First-principles data

Crystal & Symmetry & System & Functional & Remark & Result \\
\hline
LaSi2 & I41/amd & interstitial C next to a vacancy of La & LAK + defect scattering theory & not checked against measurements & average residual resistivity per at.% over crystal directions, dilute limit 32.8 μΩ cm per at.% \\
HfO2 & Pca21 & N on O's site, on the O site with 3 Hf neighbours at a mean 2.10 Å, net spin 0 μB at charge +3 and 1 μB at charge +2 & HISS & it has rearranged away from the named sites; a lower electronic state was found; such values missed their lab check & vertical emission energy for radiative electron capture at charge state +3 0.66 eV; vertical optical transition energy for hole ionization at q = +3 6.31 eV \\
wurtzite-type Al$_{0.67}$Sc$_{0.33}$N(0001) capacitor with Ti-terminated TiN(111) electrodes at zero bias & - & 8 cation planes thick, ordered alloy with zigzag chains of the rarer cation, rock-salt TiN strained to fit the film, abrupt single-domain model, with 1/3 H added for each outermost cation at its top interface, polarized toward the top interface & RPBE on r2SCAN+rVV10 geometries & not checked against measurements; the electrode is strained by up to 5.6%; includes any change in the interface's reconstruction & hydrogenation energy of the interface relative to the stoichiometric one, referenced to H$_2$ at 0 K, uncorrected -0.75 eV per H added \\
intermediate in the aqueous cleavage of the Si-H bond of Si(OSiH3)2(SiH3)-H (a cluster model of silicon's native oxide) by NH2O⁻ & - & 3 further explicit waters, etchant at 1 mol/L, associative path; at this point: adduct & ωB97M-V/SMD//B3LYP-D4 & - & Wiberg bond order between the central Si and the leaving H 0.83; IAO partial charge of the central Si 1.21 e; intrinsic atomic orbital (IAO) charge of the departing hydrogen -0.23 e \\
MoP & P$\bar{6}$m2 & interstitial F (F$_{\mathrm{i}}$) diffusion, at the highest saddle for diffusion in three dimensions, F next to 1 P and 1 Mo & r²SCAN & - & d$_{min}$(F-P) 1.73 Å; d$_{min}$(F-Mo) 2.05 Å; F offset from the nearest ideal P position 1.21 Å; jump length λ of the fluorine atom 2.27 Å \\
surface reaction CCF$_3$_ads → CCF$_2$_ads + F_ads on single-crystal Rh(100) & - & - & harmonic transition-state theory on RPBE//rev-vdW-DF2 & - & decadic logarithm of the forward rate coefficient in s⁻¹ at 200 °C 2.1; decadic logarithm of the forward rate coefficient in s⁻¹ at 300 °C 4.0; decadic logarithm of the forward rate coefficient in s⁻¹ at 400 °C 5.4; log10 of the reverse rate constant in s⁻¹ at 300 °C, per site at unit coverages 5.4 \\
a single Co adatom on Ir(111) with a quarter monolayer of C & - & - & r2SCAN+rVV10 & the added element's arrangement is assumed & d(ad–C), shortest, most stable site 1.82 Å; adatom height at the lowest-energy site, relative to the outermost atom of the clean surface 0.96 Å; Bader charge at the preferred adsorption site 0.72 e; magnitude of the adatom's Hirshfeld magnetic moment (spin only) at the lowest-energy site 1.60 μ_B \\
the aqueous conversion of [Ba(C2O4)(OH)(H2O)6]⁻ (distorted dodecahedral, singlet, ligand bound by 1 carboxyl O) to [Ba(C2O4)(OH)(H2O)5]⁻ (capped trigonal prismatic, singlet, ligand bound by 1 carboxyl O) & - & balanced by liquid water; ligand, in any protonation state: oxalate & r2SCAN-D4/SMD//B3LYP-D4 with no outer waters & not checked against measurements & ΔG° at 25 °C -2.0 kJ mol⁻¹ \\
Si & - & vanadium interstitial paired with a substitutional Au dopant, charge 0, spin 1, about C3v symmetry, nucleus: Si with 3 Si at 2.32 to 2.33 Å and 1 Au at 2.34 Å, 4.92 Å from the atom with the most spin & PBEsol on HSE06 geometries & the isotropic part lacks core polarization & A$_{iso}$(²⁹Si) 5.21 MHz; ²⁹Si anisotropic hyperfine parameter b (with A∥ = a + 2b) 2.49 MHz \\
a free-standing (001) film of 6 cation layers cut from polar orthorhombic (Pca21) Hf0.5Zr0.5O2 & - & polar axis c, Hf and Zr in alternate planes, 1×2 cell, with 2 × (OH⁻ added on the positive face and H⁺ added on the negative face), doped with 1 N for O and 1 F for O per 53 Å² cell, dopants in the middle layers & r2SCAN+rVV10 & not checked against measurements & closest F···N contact distance 3.31 Å; average change in the vectors between bonded atoms far from any dopant 0.03 Å \\
Ag-doped, O-deficient tetragonal HfO$_2$ (P42/nmc) with Ag on 6.25% of cation sites and compensating vacancies on 4.69% of O sites & - & stress-free, one quasi-random Hf30Ag2O61 cell & r2SCAN+rVV10 & the tetragonal cell is distorted, and is tetragonal only on average & cell volume per cation 33.15 Å³ \\
SiH$_2$Cl adsorbate on tetragonal MoSi$_2$(112) (Si termination) precovered with C$_6$H$_6$ at 1.8 nm⁻² & - & 1.65 nm² cell & rev-vdW-DF2 & this method missed its lab check on clean surfaces; an adsorbed state may be short-lived; the clean surface's cell may differ in width & weakening of adsorption relative to the clean surface (positive if weaker) 0.12 eV \\
monoclinic ZrO$_2$ & P2$_1$/c & O vacancy paired with La replacing Zr (VO–LaZr), in its lowest form at each charge & DD-r2SCAN & not checked against measurements & Ω$_{rel}$ at q = 0 7.6 Å³ \\
ZrSi$_2$ & Cmcm & Mn diffusing by the vacancy mechanism, on Zr's site, paired with a vacancy of Zr, axes c < a < b, rich limits set by the pure elements or spontaneous vacancies, ignoring other compounds & optB86b-vdW on r2SCAN geometries & the same calculation in r2SCAN missed its lab check; diffusion in real samples may be far faster & Q with thermal equilibrium vacancies (Zr-rich limit) 7.12 eV; Q with thermal equilibrium vacancies (Si-rich limit) 5.11 eV \\
SiO$_2$(101) surface (α-cristobalite) bearing 4.9 OH/nm² as single silanols & - & reaction O-SiHMe2* + O3 → O-SiHMe(OOOMe)* (oxidant's insertion; following O-H* + SiH2Me2 → O-SiHMe2* + H2; the grafted Si is bonded to one O of the surface), 1.63 nm² cell & RPBE//r2SCAN+rVV10 & not checked against measurements; other bonds change too & reaction energy with the separated reactants as the zero of energy, to the product -2.16 eV \\
Al(CH$_3$CH(CH$_2$)CH$_3$)3Cl* → Al(CH$_3$CH(CH$_2$)CH$_3$)3* + Cl* step on η2-CuAl(001), Al/Cu-terminated, Miller indices for b < c < a & - & - & rev-vdW-DF2 & - & stretched Al-Cl bond length in the TS geometry (bond breaking) 3.20 Å; abs(ν$_{imag}$) at the TS, rigid slab 20 cm-1; net atomic Bader charges summed over the adsorbate in the transition state -0.98 e; zero-point vibrational energy correction to the forward reaction barrier 0.00 eV \\